r²SCAN predicts that an In atom (bonded to 6 O; 3.92 Å from the defect) at interstitial H (charge -1; as H on metal; nearest metals Ga at 1.5 Å, Ga at 3.0 Å, In at 3.0 Å, Ga at 3.1 Å and Ga at 3.2 Å) in amorphous In-Ga oxide (In:Ga = 3:1) (remark: such values missed their lab check, which had only other elements; a learned potential made the glass; usually not the lowest form at this charge; the sign means little, as η is near 1) has a QCC C_Q for In-115 of 153 MHz and a η (EFG) of 0.94.
r²SCAN gives an In atom (bonded to 6 O at 2.15 to 2.28 Å) in a-InGaZnO (In:Ga:Zn = 5:1:3) (melt-quench model no. 3, without defects) (remark: such values missed their lab check, which had only other elements; a learned potential made the glass; the sign means little, as η is near 1) a QCC C_Q for In-115 of -59 MHz and a η (EFG) of 0.95.
r²SCAN gives an In atom (bonded to 5 O; 3.79 Å from the defect) at an O vacancy (charge 0; the missing O was bonded to 2 In and 2 Zn; nearest metals In at 1.4 Å, Zn at 2.2 Å, Zn at 2.6 Å, Zn at 2.6 Å and In at 2.7 Å) in a-InGaZnO (In:Ga:Zn = 5:1:6) (remark: such values missed their lab check, which had only other elements; a learned potential made the glass) a QCC C_Q for In-115 of 199 MHz and a η (EFG) of 0.36.
HSE06 on r²SCAN geometries gives an In atom (with a share of the trapped electrons; neighbours O at 2.08, 2.20, 2.25 and 2.32 Å; nearest metal In at 2.74 Å; 4.47 Å from the defect) at interstitial H (charge -1; as a hydroxyl; nearest metals Zn at 2.5 Å, In at 2.7 Å, In at 2.7 Å, Zn at 3.1 Å and In at 3.3 Å) in amorphous InGaZnO4 of low density (5.24 g/cm³) (remark: such values missed their lab check, which had only other elements; a learned potential made the glass; it may ionize in a larger cell; metals trap two of the electrons, and in HSE06 such forms are almost never as stable as charge +1; includes a lasting rearrangement of the glass) a QCC C_Q for In-115 of -386 MHz and a η (EFG) of 0.61.
LAK on r²SCAN geometries gives an In atom (bonded to 6 O; 3.57 Å from the defect) at an O vacancy holding two H (charge 0; as two H on metals; the missing O was bonded to 1 In and 2 Ga; nearest metals Ga at 1.8 Å, In at 2.1 Å, Ga at 2.5 Å, Zn at 3.3 Å and Ga at 3.4 Å) in a-InGaZnO (In:Ga:Zn = 2:3:1) (remark: such values missed their lab check, which had only other elements; a learned potential made the glass) a QCC C_Q for In-115 of 118 MHz.
HSE06 on r²SCAN geometries gives an In atom (bonded to 6 O at 2.12 to 2.42 Å) in a-InGaZnO (In:Ga:Zn = 10:1:1) (melt-quench model no. 4, without defects) (remark: such values missed their lab check, which had only other elements; a learned potential made the glass) a QCC C_Q for In-115 of 179 MHz.
LAK on r²SCAN geometries predicts that an In atom (bonded to 6 O; 3.89 Å from the defect) at interstitial H (charge +1; as a hydroxyl; nearest metals In at 2.6 Å, In at 2.6 Å, In at 3.0 Å, Ga at 3.2 Å and In at 3.8 Å) in amorphous In-Ga-Zn oxide (In:Ga:Zn = 3:1:1) (remark: such values missed their lab check, which had only other elements; a learned potential made the glass) has a QCC C_Q for In-115 of -239 MHz.
HSE06 on r²SCAN geometries gives an In atom (bonded to 6 O at 2.05 to 2.63 Å) in amorphous In-Ga-Zn oxide (In:Ga:Zn = 4:1:1) (defect-free, quenched sample 2) (remark: such values missed their lab check, which had only other elements; a learned potential made the glass) a QCC C_Q for In-115 of 384 MHz.